Simulation summary

At the LDA level, Ta2Nb2C3Si in R3m (-1.5% uniaxial strain along [0001]) shows a lattice constant a of 3.120 Å, a lattice constant c of 34.85 Å, a density of 10.38 g/cm³, a mean distance to the nearest neighbour of 2.239 Å, a shortest distance from Si to its first shell of neighbours of 2.749 Å and a longest distance from Si to its first shell of neighbours of 3.120 Å. According to r²SCAN+rVV10, CoNiCu in C2 (remark: doubtful: it includes the strain energy of another functional's geometry) has a formation energy of 0.10 eV/atom. According to PBE, a freestanding sheet of HfTiS2Se2 has an ionization potential of 5.50 eV. According to MACE-MPA-0+D3(BJ) (machine-learned potential), ordered In0.75Al0.25Bi in P3m1, no. 156 has an elastic constant C44 of 8.66 GPa, a Poisson's ratio (Hill average) of 0.389, a longitudinal speed of sound in a polycrystal of 2.734 km/s, a transverse speed of sound in a polycrystal of 1.166 km/s and an elastic Debye temperature of 118.5 K. According to PET-OMat-S (machine-learned potential), TiSiC2 in P3m1, no. 156 has a volume of 11.9 Å³/atom. According to PBE, the cesium copper sulfide CsCu3S2 in P-3m1, no. 164 (-4.5% uniaxial strain along [1-100], other dimensions held) has a hole mass (harmonic mean over directions) of 0.651 m_e, an energy relative to the unstrained cell of 7.002 meV/atom and a uniaxial stress, positive in tension of -1.721 GPa. At the PET-OMAD-S (machine-learned potential) level, the barium gallium niobium oxide Ba2GaNbO6 in Pmm2, no. 25 (remark: doubtful) shows a lowest optical phonon at the zone centre (negative if imaginary) of 88.13 cm⁻¹. According to MACE-MPA-0 (machine-learned potential), BaSrZr2O6 in Pm has a formation energy of -3.37 eV/atom.